DFT results

Q: What does r2SCAN give for a near-interfacial C DB (three back bonds to Si) with added Cl in a stack of SiO₂ on {0001}-oriented 4H-SiC (0.9 Å into the 4H-SiC from its (0001̄) carbon-face interface with SiO₂ (interface 2)) (remark: one site in one model; shallow levels aren't counted; a lower structure may be missing)?
A: The stable charge across the gap of 4H-SiC is 0.00 e.